| formula | space group | theory | remark | K/G | longitudinal sound velocity [km s⁻¹] | v_t [km s⁻¹] | Debye velocity [km s⁻¹] | θ_Debye [K] | minimal lattice thermal conductivity (k_min) [W/(m·K)] |
|---|---|---|---|---|---|---|---|---|---|
| Ba2GeAs2 | P2_1/c | r2SCAN+rVV10 | - | 1.60 | 3.68 | 2.15 | 2.38 | 225 | 0.45 |
| SnGa4Se7 | Pc | r2SCAN+rVV10 | - | 1.81 | 3.37 | 1.90 | 2.11 | 211 | 0.45 |
| Ga8Ni4Ca | I4/mmm | DFT (r2SCAN) | metallic, and in good metals electrons carry most of the heat | 1.80 | 5.31 | 3.00 | 3.34 | 410 | 1.1 |
| Y3NbAl8 | R3m | DFT (r2SCAN) | metallic, and in good metals electrons carry most of the heat | 1.24 | 6.95 | 4.33 | 4.77 | 533 | 1.2 |
| Zn3Rh2La2 | C2/m | DFT (r2SCAN) | metallic, and in good metals electrons carry most of the heat | 3.09 | 4.01 | 1.91 | 2.14 | 235 | 0.59 |
| Al3TiZr5 | P6_3/mcm | DFT (r2SCAN) | metallic, and in good metals electrons carry most of the heat | 1.78 | 5.89 | 3.34 | 3.71 | 406 | 0.95 |
| Sr2MgCu3Sb4 | P-4m2 | DFT (r2SCAN) | metallic, and in good metals electrons carry most of the heat | 2.04 | 4.04 | 2.20 | 2.45 | 254 | 0.57 |
| Ga4IrSc5 | P4/mmm | DFT (r2SCAN) | metallic, and in good metals electrons carry most of the heat | 3.40 | 4.56 | 2.10 | 2.36 | 267 | 0.70 |